Simulation summary

## low-density non-crystalline InGaZnO4 (mass density 4.75 g/cm³), O atom (bonded to 2 In and 1 Ga at 1.84 to 2.21 Å), no defects, quench #6
LAK on r2SCAN geometries results
remark: such values missed their lab check; a learned potential made the glass
¹⁷O quadrupolar coupling constant C_Q: 5.70 MHz